formula & symmetry & system & functional & result \\
\hline
perovskite YRuO$_3$(001) & - & thickness t = 5.1 Å & r²SCAN & electron affinity 4.5 eV \\
Ag$_2$CdSnSSe$_3$ & Cm & $\mathrm{Te_{Se}}$ defect (site 2 of 2), substituted fraction x = 1/12 & PET-OMat-S (machine-learned potential) & substitutional energy 0.3 eV \\